Computed values

Within HSE06, L21 TiPd<sub>2</sub>Al (remark: doubtful: it includes the strain energy of another functional's geometry) is found to have a formation energy of -0.89 eV per atom.
Within vdW-DF3-opt2, a 2D sheet of Co<sub>2</sub>AsTe<sub>2</sub> (P6<sub>3</sub>/mmc, #194) (1 layer) is found to have a density of states within about 0.2 eV of the Fermi level of 0.588 states/eV per atom.